Simulation summary

Q: What does MACE-MPA-0 (machine-learned potential) give for InGa2 (I4/mmm) (remark: doubtful: it relaxed to a cell whose proportions differ from the given one's by over 8%)?
A: The ΔHf is 0.02 eV/atom.